compound  space group  system  theory  remark  result  experiment
InAg5Au4  C2/m, monoclinic  (100) surface plane, 14.5 Å slab  HSE12  -  calculated band gap 0.00 eV  -
Al4IrYSi2  P4/mmm, tetragonal  point defect Zn_Al, substituted fraction x = 1/16  r²SCAN+rVV10  doubtful  substitution energy 0.36 eV  -
Cu2LaGeSi  I4mm, tetragonal  point defect V_Si^0, 25-atom host supercell  HSE06  -  density of states within about 0.4 eV of the Fermi level 0.250 states/eV per atom  -
AgBS2  C2/c  (001) surface, 4.6 Å film  PBEsol  -  surface energy 0.37 J/m²  -
IrNb  -  (101) thin film, about 9 Å thick, with manganese in place of the outermost niobium  PBEsol  -  density of states within about 0.2 eV of the Fermi level 0.895 states/eV per atom; spin polarisation near the Fermi level -10.03 %; largest spin moment on one atom 3.558 μB  -
Ti3Sc  Cmcm, orthorhombic  (001) surface plane, 4.7 Å slab  r2SCAN  -  work function 3.79 eV  -
Ta  Im-3m  (001) surface, 14.8 Å film  r2SCAN  -  surface energy 2.67 J/m²  Ta (bcc, Im-3m): mean surface energy = 2.8 J/m²
Zn4RuHf5  P4/mmm, tetragonal  -  PET-OMat-S (machine-learned potential)  -  bulk modulus 124 GPa  -
AlZr2Si2  -  (100) thin film, approximately 8 Å thick, indexed in the ordered unit cell, with Sn on the outermost Al sites  HSE06  -  density of states within about 0.2 eV of the Fermi level 0.323 states/eV per atom  -
Ba3Sr2Ca  Cmmm  -  optB88-vdW  -  density of states within about 0.2 eV of the Fermi level 1.354 states/eV per atom  -
In3SeF7  P3m1, trigonal  2D sheet, 2 layers thick  r²SCAN+D3(BJ)  -  cleavage energy 0.11 J/m²  -
NiCo3P4  Pm, monoclinic  point defect V_P^0 (next to 5 Co and 1 Ni), 32-atom host supercell  SOGGA  -  density of states within about 0.4 eV of the Fermi level 0.503 states/eV per atom  -
PtSnS2Se2  C2/m, monoclinic  2D sheet, 2 layers thick  LDA  -  electron affinity 5.17 eV  -
MgHgSe2  Cm  (010) surface, 8.6 Å film  LDA  -  ionization potential 6.08 eV  -
MnTlSbI6  P312, trigonal  -  r²SCAN+rVV10  -  net magnetic moment 0.56 μB per atom  -
Ni2Mn3Cr  Amm2, orthorhombic  -  MACE-MPA-0 (machine-learned potential)  -  volume 11.5 Å³ per atom  -